Computed values

With PBEsol on HSE06 bands+SOC, we obtain for BN in F-43m (at 2 GPa) an orientation-averaged electron mobility at 300 K of 1187 cm²/Vs and a directionally averaged hole mobility at 300 K of 355.3 cm²/Vs. Measurements on BN (cubic, F-43m) at ambient pressure find an electron mobility of 200 cm²/(V s) (300 K) and a hole mobility of 500 cm²/(V s) (300 K).

Calculations on tetragonal W2VTa in P4/mmm with r²SCAN (remark: without LO-TO splitting) yield a highest optical phonon frequency at Γ of 268 1/cm.

With MACE-MPA-0 (machine-learned potential), we obtain for NiAs-type MgSe a cell volume per atom of 21 Å3/atom.

Calculations on orthorhombic SnSiO4 in Cmmm with HSE06@PBE yield a computed min. direct gap of 4.038 eV.